Bi<sub>4</sub>V<sub>2</sub>O<sub>11</sub> (space group P2<sub>1</sub>/c); HSE06; calculated smallest valence-to-conduction band separation at the same k-point 3.57 eV
LiCa<sub>7</sub>Cu<sub>8</sub>O<sub>16</sub> (space group Cm), (102)-oriented surface; r2SCAN; surface energy 1.13 J/m^2
MgAl<sub>7</sub>Mo<sub>8</sub>O<sub>24</sub> (space group P1); r2SCAN+U (remark: the magnetic order is undecided); net spin moment 0.03 μ_B/atom
ScNi<sub>4</sub>Si (space group Cccm), (110)-oriented surface, no spin; r2SCAN; surface energy 2.04 J/m^2